double perovskite Ba2NbO6Sc (Fm-3m) / GGA-PBEsol / εs 52.9; vs expt.: Ba2NbO6Sc (phase not stated): static permittivity = 35.7 (ceramic, microwave)
lanthanum bismuth oxide (LaBiO4) (C2/c) / r2SCAN+D4 / εs 17.2
Mg3HgS4 (P-43m), +3% biaxial strain in the (110) plane, other dimensions held / PBEsol+D4 / εs 9.4
chalcopyrite lithium indium ditelluride (I-42d), +2.4% biaxial strain in the (110) plane, other dimensions held / r2SCAN+D3(BJ) / εs 9.2; vs expt.: unstrained LiInTe2 (tetragonal, I-42d): static permittivity = 7.9
cubic gallium mononitride, +4.5% shear strain between [110] and [001] / PBEsol+D3(BJ) / εs 10.3; vs expt.: unstrained GaN (zincblende, F-43m): static permittivity = 9.4 (300 K)
wolframite-type magnesium molybdate, at 4 GPa / r²SCAN / εs 13.9; vs expt.: MgMoO4 (C2/m) at ambient pressure: static permittivity = 7.07 (ceramic, at microwave frequency)
pyrite-type zinc dioxide, -4.5% biaxial strain in the (001) plane, other dimensions held / r²SCAN / εs 8.6
LiO2Sb (C2/c) / GGA-PBEsol / εs 9.5
wurtzite MgTe (P63mc), -2% uniaxial strain along [11-20] / DFT-LDA / εs 7.8; vs expt.: unstrained MgTe (β, wurtzite, P63mc): static permittivity = 6.1
ordered Ga0.2Al0.8As (I-4m2) / r²SCAN / εs 10.8
Sr2LaTaO6 (C2/m) / r²SCAN / εs 47.1; vs expt.: Sr(La0.5Ta0.5)O3 (alloy, P21/c): static permittivity = 27.1 (ceramic, at 8.4 GHz)
Ca2AlGaTa2O10 (C2) / GGA-PBEsol / εs 32.0
hexagonal digallium trisulfide / GGA-PBEsol / εs 10.4; vs expt.: Ga2S3 (γ, F-43m): static permittivity = 7.5 (298 K, infrared reflectivity)
C4HfSiTi2 (P3m1) / r2SCAN+D3(BJ)-ATM (remark: doubtful) / εs 22.5
aluminum gallium selenide (AlGaSe3) (Cc) / GGA-PBEsol / εs 8.3
cesium rubidium calcium phosphide (CsRbCa2P2) (P4mm) / GGA-PBEsol / εs 13.0
SrAl2S4 (strontium thioaluminate) (I422) / SG4 / εs 9.4
H2O2ScY (P-4m2) / GGA-PBEsol / εs 20.9
C3Mg2N6Zn (C2/m), at 4 GPa / GGA-PBEsol / εs 10.2
barium gallium aluminum telluride (BaGaAlTe4) (P4/nbm) / r2SCAN+D3(BJ)-ATM / εs 10.1
MgZnSe2 (I-42d) / r²SCAN / εs 8.0
ordered Ba0.5Sr0.5O2 (Cmmm) / GGA-PBEsol (remark: doubtful: two programs disagree under PBEsol) / εs 20.9
rubidium potassium gold arsenide (RbKAuAs) (Ama2) / r²SCAN (remark: doubtful) / εs 11.7
calcium magnesium oxide (Ca2MgO3) (P-3m1) / N12 / εs 15.3